Calculated properties

Task: estimate the PBEsol on HSE06 geometries result for Zn on Si's site next to interstitial F in diamond cubic Si (Fd-3m) (charge +1, spin 1, about Cs symmetry, nucleus: Si with 3 Si at 2.32 to 2.34 Å and 1 Zn at 2.44 Å, with the most spin) (remark: the ground state is unsure; not fully relaxed; sensitive to the k-mesh; the isotropic part lacks core polarization).
Answer: ²⁹Si Fermi contact term -14.9 MHz and ²⁹Si anisotropic HFCC A$_{aniso}$ (A∥ = A$_{iso}$ + 2A_aniso) -10.1 MHz

Task: estimate the PBEsol on HSE06 geometries result for the Ti-vacancy pair (Ti$_{\mathrm{Si}}$–V$_{\mathrm{N}}$) in beta-Si$_{3}$N$_{4}$ (charge -2, spin 1/2, on the N site with 3 Si at a mean 1.74 Å, about Cs symmetry, nucleus: Si with 4 N at 1.67 to 1.75 Å, 2.99 Å from the atom with the most spin, mean of 2 alike) (remark: the isotropic part lacks core polarization).
Answer: ²⁹Si Fermi contact term -13.4 MHz and ²⁹Si anisotropic HFCC A$_{aniso}$ (A∥ = A$_{iso}$ + 2A_aniso) -0.69 MHz

Task: estimate the HSE06 result for B on C's site in 4H-SiC (P63mc) (4H polytype, charge 0, spin 1/2, on the quasi-cubic site of C, about C1 symmetry, nucleus: Si with 3 C at 1.89 to 1.90 Å and 1 B at 1.92 Å, 1.92 Å from the atom with the most spin, mean of 2 alike) (remark: the isotropic part lacks core polarization).
Answer: ²⁹Si Fermi contact term 20.8 MHz and ²⁹Si anisotropic HFCC A$_{aniso}$ (A∥ = A$_{iso}$ + 2A_aniso) 0.36 MHz

Task: estimate the PBEsol on HSE06 geometries result for the C-Si pair (C$_{\mathrm{O}}$–Si$_{\mathrm{Hf}}$) in monoclinic HfO$_{2}$ (charge +1, spin 1/2, on the O site with 4 Hf at a mean 2.20 Å, about C1 symmetry, nucleus: Si with 3 O at 1.64 to 1.67 Å and 1 C at 1.85 Å, part of the defect, 1.85 Å from the atom with the most spin) (remark: this charge is never the stable one; the isotropic part lacks core polarization).
Answer: ²⁹Si Fermi contact term 34.8 MHz and ²⁹Si anisotropic HFCC A$_{aniso}$ (A∥ = A$_{iso}$ + 2A_aniso) -3.39 MHz

Q: What does PBEsol on HSE06 geometries give for the B-Ge pair (B$_{\mathrm{Si}}$–Ge$_{\mathrm{Si}}$) in alpha-quartz SiO$_{2}$ (P3$_{2}$21, trigonal) (charge +1, spin 1, about C1 symmetry, nucleus: Si with 4 O at 1.59 to 1.69 Å, 1.69 Å from the atom with the most spin) (remark: HSE06, which gave the structure, may spread the hole too far; the isotropic part lacks core polarization)?
A: The ²⁹Si Fermi contact term is 8.65 MHz and the ²⁹Si anisotropic HFCC A$_{aniso}$ (A∥ = A$_{iso}$ + 2A_aniso) is -0.30 MHz.

Q: What does r2SCAN on HSE06 geometries give for the vacancy-vacancy pair (V$_{\mathrm{Ge}}$–V$_{\mathrm{Si}}$) in zinc-blende Si$_{0.5}$Ge$_{0.5}$ (an ordered alloy, charge -1, spin 1/2, about C1 symmetry, nucleus: Si with 4 Ge at 2.39 to 2.43 Å, 5.88 Å from the atom with the most spin) (remark: the ground state is unsure; sensitive to the k-mesh; the isotropic part lacks core polarization)?
A: The ²⁹Si Fermi contact term is -29.4 MHz and the ²⁹Si anisotropic HFCC A$_{aniso}$ (A∥ = A$_{iso}$ + 2A_aniso) is -6.14 MHz.

Task: estimate the HSE06 result for the vacancy-vacancy pair (V$_{\mathrm{N}}$–V$_{\mathrm{Si}}$) in sinoite (Si$_{2}$N$_{2}$O) (charge +1, spin 1, about C1 symmetry, nucleus: Si with 2 O at 1.63 to 1.64 Å and 2 N at 1.72 to 1.93 Å, part of the defect, 3.31 Å from the atom with the most spin) (remark: the isotropic part lacks core polarization).
Answer: ²⁹Si Fermi contact term -8.19 MHz and ²⁹Si anisotropic HFCC A$_{aniso}$ (A∥ = A$_{iso}$ + 2A_aniso) -1.59 MHz

Q: What does r2SCAN on HSE06 geometries give for a vacancy of O next to interstitial H in HfSiO4 (I41/amd) (charge 0, spin 1/2, about Cs symmetry, nucleus: Si with 4 O at 1.62 to 1.63 Å, 3.6 Å from the atom with the most spin) (remark: this charge is never the stable one; the isotropic part lacks core polarization)?
A: The ²⁹Si Fermi contact term is -49.5 MHz and the ²⁹Si anisotropic HFCC A$_{aniso}$ (A∥ = A$_{iso}$ + 2A_aniso) is -1.08 MHz.